| compound | space group | system | measured | method | remark | result |
|---|---|---|---|---|---|---|
| monoclinic HfSn2N4 | Pm | on the lattice of GeSn2N4 | - | HSE06 | - | computed bandgap 2.18 eV |
| tetragonal ordered Mg0.75Zn0.25O | P4/mmm | - | - | PET-MAD-S 1.6 (machine-learned potential) | - | ΔE relative to P3m1 -77.57 meV per atom |
| trigonal ordered InTe0.25Se0.25S0.5 | P3m1 | - | - | PBE+D3(BJ) | - | lattice constant a 4.032 angstrom; c-axis lattice parameter 16.50 angstrom; mass density 5.219 g/cc; mean distance to the closest neighbouring atom 2.649 angstrom |
| hexagonal HfTaN2 | P-6m2 | on the lattice of HfWN2 | - | PBE | without LO-TO splitting | ω_max(Γ) 581 1/cm |
| tetragonal Hf10MnSb5 | I422 | - | - | PBE | - | magnetic moment 0.10 μ_B/atom |
| tetragonal LaCuOS | P4/nmm | +1% biaxial strain in the (001) plane | - | PET-OMAD-S (machine-learned potential) | - | energy difference ΔE with respect to the unstrained lattice 1.360 meV per atom; average in-plane normal stress (+ tensile, − compressive) 1.395 GPa |
| cubic YRh3C | Pm-3m | +3% uniaxial strain along [111] | - | PBE | - | computed bandgap 0.00 eV |
| InAlO3 | P63/mmc | - | - | SCAN | - | computed bandgap 2.67 eV |
| hexagonal MoReTe4 | P-6m2 | - | - | rSCAN | doubtful: it includes the strain energy of another functional's geometry | ΔEf -0.09 eV/atom |
| Cd4SSeTe2 | Pm | - | - | LDA | doubtful: it includes the strain energy of another functional's geometry | ΔEf -0.34 eV/atom |
| rhombohedral BiRuTi2O6 | R3 | - | - | PBE | - | mean atomic volume 11.7 Å3/atom |
| monoclinic ordered Hf0.25Ti0.75O2 | C2/m | +3% biaxial strain in the (100) plane | - | GFN1-xTB (tight binding) | - | energy difference ΔE with respect to the unstrained lattice 13.02 meV per atom; average in-plane normal stress (+ tensile, − compressive) 7.063 GPa |
| KLaRu2O6 | P4/mmm | - | - | MACE-MPA-0 (machine-learned potential) | - | ΔEf -1.84 eV/atom |
| WMo2 | Fmmm | +4.5% uniaxial strain along [001] | - | PBEsol | - | mean atomic volume 15.7 Å3/atom |
| trigonal SnSi2C3 | P3m1 | -3% biaxial strain in the (0001) plane, other dimensions held | - | RPBE+D3 | doubtful: the gap is so narrow that the bands may be crossed or inverted | computed bandgap 0.08 eV |
| monoclinic FeCo2Ni | C2/m | +3% uniaxial strain along [010], other dimensions held | - | PET-OMat-S (machine-learned potential) | - | energy difference ΔE with respect to the unstrained lattice 8.924 meV per atom; uniaxial normal stress (compression negative) 8.220 GPa |
| inverse perovskite Ti3AlN | - | +1% uniaxial strain along [110] | - | PBEsol | - | wavenumber of the lowest-lying optical phonon at the Brillouin zone centre (negative if imaginary) 177.0 1/cm |
| CdHgTe2 | P-6m2 | started as Amm2 | - | PBE | doubtful | density of electronic states g(E) within roughly 0.2 eV on either side of the Fermi level 0.228 states/eV per atom |
| VSSe | - | sheet | - | PBE | - | mean distance to the closest neighbouring atom 2.409 angstrom; thickness t measured between outermost atomic centres 3.084 angstrom; lattice constant a 3.259 angstrom; mean bond length between the V site and its 6 nearest neighbours 2.434 angstrom |
| orthorhombic Cs2S3 | Cmc2_1 | +2% biaxial strain in the (010) plane, other dimensions held | - | PBEsol | - | computed bandgap 1.28 eV |
| CoWP | Pnma | +3% biaxial strain in the (001) plane | - | PBE | - | lattice constant a 5.962 angstrom; unit cell dimension b 3.866 angstrom; c-axis lattice parameter 6.593 angstrom; mass density 11.96 g/cc; mean distance to the closest neighbouring atom 2.252 angstrom; shortest center-to-vertex distance in the W coordination polyhedron 2.365 angstrom |
| cubic Rb2AuGaCl6 | Fm-3m | - | - | PBEsol | - | computed bandgap 0.00 eV |
| trigonal Ge5Si | P-3m1 | -2% biaxial strain in the (0001) plane | - | PBEsol | - | energy difference ΔE with respect to the unstrained lattice 10.13 meV per atom; average in-plane normal stress (+ tensile, − compressive) -3.625 GPa |
| cubic NbC | Fm-3m | on the lattice of VC | unstrained NbC (NaCl type, Fm-3m): bulk modulus 311 GPa | MACE-MPA-0 (machine-learned potential) | - | incompressibility 680 GPa |
| hexagonal Li2InAs | P6_3/mmc | at 2 GPa | - | PBEsol | - | lattice constant a 4.661 angstrom; c-axis lattice parameter 8.663 angstrom; mass density 4.149 g/cc; mean distance to the closest neighbouring atom 2.763 angstrom |
| Mo2S3Te | P-6m2 | -1% biaxial strain in the (0001) plane | - | MACE-MPA-0+D3(BJ) (machine-learned potential) | - | mean atomic volume 18.8 Å3/atom |
| trigonal ordered Ga0.5Al0.5As0.5Sb0.5 | P3m1 | - | - | MACE-MPA-0 (machine-learned potential) | - | elastic modulus C44 24.31 GPa |
| cubic IrSn2 | Fm-3m | at 3 GPa | - | PBEsol | without LO-TO splitting | ω_max(Γ) 159 1/cm |
| rhombohedral ordered AlP0.5Sb0.5 | R3m | - | - | PBEsol | - | lattice constant a 4.106 angstrom; c-axis lattice parameter 20.24 angstrom; mass density 3.485 g/cc; mean distance to the closest neighbouring atom 2.450 angstrom; shortest center-to-vertex distance in the P coordination polyhedron 2.372 angstrom; largest P–ligand distance in the first coordination shell 2.464 angstrom |
| tetragonal SrZrO3 | P4mm | - | SrZrO3 (Pnma): formation enthalpy -422.6 kcal/mol, or -3.665 eV/atom (298 K) | MACE-MPA-0 (machine-learned potential) | - | ΔEf -3.36 eV/atom |
| VSTe | R3m | at 2 GPa | - | PBE+D3(BJ) | - | magnetic moment 0.25 μ_B/atom |
| Ta3AlC2 MAX phase | - | -1.2% biaxial strain in the (10-10) plane | - | r2SCAN | - | density of electronic states g(E) within roughly 0.4 eV on either side of the Fermi level 0.171 states/eV per atom; energy difference ΔE with respect to the unstrained lattice 6.037 meV per atom; average in-plane normal stress (+ tensile, − compressive) -6.213 GPa |